Simulation summary

- hydroxylated monoclinic HfO2(001), with 7.6 bridging OH per nm², reaction O-H* + Hf(NMe2)4 → O-Hf(NMe2)3* + HNMe2 (first ligand exchange), 1.06 nm² cell: ωB97M-V//r2SCAN+rVV10 (remark: r2SCAN+rVV10 missed its lab check on barriers; a barrierless path may exist; a lower path may exist; crowded by its periodic images) Ea (relative to the adsorbed state) 0.24 eV, relative energy of the transition state (zero = separated reactants) -2.51 eV, ΔE‡_rev (adsorbed products) 0.40 eV
- bare (110) face of tungsten, reaction Mo(PhEt)2 → C16H19Mo* + H* (by C-H scission; Mo(PhEt)2 = bis(ethylbenzene)molybdenum) at a full inhibitor layer of butanethiol (bound by BuSH → C4H9* + S* + ½ H2; 2.7 per nm²), slab cell with a surface area of 1.48 nm²: r2SCAN+rVV10 (remark: not checked against measurements; an unconfirmed saddle; the inhibitors move aside, over an unknown barrier) activation energy Ea referenced to the adsorbed state 1.61 eV
- β-Si3N4(0001) surface with 6.0 OH groups and 6.0 NH groups per nm², etch step (*N)2(*NH)SiF + HCl(g) → (*N)2SiClF···*NH2 (HCl adding across the Si-N back bond (to *NH)), 1.50 nm² slab model: RPBE//r2SCAN+rVV10 (remark: r2SCAN+rVV10 missed its lab check on barriers; the surface is metastable, as it has a lower form) forward barrier from the adsorbed state 1.38 eV, transition state energy ETS referenced to the free reactants 1.46 eV, reverse activation barrier measured from an intermediate state 0.34 eV, largest energy rise from any state to a later one on the reaction profile (overall barrier) 1.46 eV
- bare Mo(110), reaction AlEt3 → C6H14Al* + H* (by C-H scission; AlEt3 = triethylaluminium), 1.12 nm² cell: optB88-vdW//r2SCAN+rVV10 (remark: r2SCAN+rVV10 missed its lab check on barriers; a lower path may exist) activation energy Ea referenced to the adsorbed state 0.46 eV, ΔETS (vs. separated reactants) -1.73 eV